Simulation summary

Compound, Symmetry, Method, cV(298 K) [J g⁻¹ K⁻¹]
BaMgSbF, "P4/nmm, tetragonal", r2SCAN+rVV10, 0.311
MoO(SO4), P-1, r2SCAN+U, 0.547
Ga2SiO4F2, Pnma, r²SCAN, 0.581
SrAsO3, "P1, triclinic", r²SCAN, 0.461
chalcopyrite CuGaTe2, "I-42d, tetragonal", r2SCAN+rVV10, 0.246
NaSbCl2F4, "P4_2/m, tetragonal", r²SCAN, 0.589
KGdTe2, R-3m, r2SCAN+rVV10, 0.216
Zn2Co3O8, "P-1, triclinic", r2SCAN+U, 0.529